Calculated properties

rev-vdW-DF2//r2SCAN+rVV10 gives the etch step (*Ge)(*GeH)2GeBr + HF(g) → (*Ge)(*GeH)GeBrF + *GeH2 (HF breaking the Ge-Ge chain bond) on Ge(110) with a single hydrogen atom chemisorbed on each first-layer germanium atom (1.36 nm² cell) (remark: r2SCAN+rVV10 missed its lab check on barriers) a ΔE‡ relative to the adsorbed reactants of 2.28 eV, a ΔE$_{TS}$ vs. isolated reactants of 2.02 eV and a ΔE‡_rev of 0.97 eV.
LAK on r2SCAN geometries gives an O atom (bonded to 2 In and 1 Ga at 1.85 to 2.21 Å) in amorphous mixed oxide of indium, gallium and zinc in the atomic proportions 3:1:1 (defect-free, quenched sample 7) (remark: such values missed their lab check; a learned potential made the glass) a ¹⁷O quadrupole coupling constant (C_Q) of 3.99 MHz.
r2SCAN meta-GGA gives a N–N defect pair (N$_\text{O}$–N$_\text{O}$) in orthorhombic hafnium oxide (HfO$_2$) (space group #29) (in its lowest form at each charge) (remark: not checked against measurements) an Ω$_{rel}$ for q = +3 with E$_F$ at the valence-band maximum of 11.3 Å3 and a relaxation volume for q = +3, E$_F$ at the CBM of 16.7 Å3.
CCSD(T)//ωB97X-D3(BJ) gives the protolytic elimination of HF from Ir(OH)$_3$F$_3$ + H$_2$O to form Ir(OH)$_4$F$_2$ in the gas phase (remark: the same calculation in ωB97M-V missed its lab check on transition metals' reaction enthalpies; strong spin-orbit coupling is left out) an enthalpy of reaction at 298 K of -5.7 kJ mol⁻¹.